Calculated properties

Task: estimate the ωB97M-V//ωB97X-D3(BJ) result for the gas-phase dissociative electron attachment e⁻ + SeCl(NEt2) → Se(NEt2)⁻ + Cl (remark: not checked against measurements).
Answer: thermochemical threshold energy at 0 K 1.07 eV

Task: estimate the r2SCAN-D4//ωB97X-D3(BJ) result for gaseous SbH2(NEt2) (name: (diethylamido)dihydridoantimony) (remark: not checked against measurements; the ion is at best metastable).
Answer: adiabatic ionization energy 7.13 eV, adiabatic electron affinity -0.02 eV and anion vertical detachment energy 1.11 eV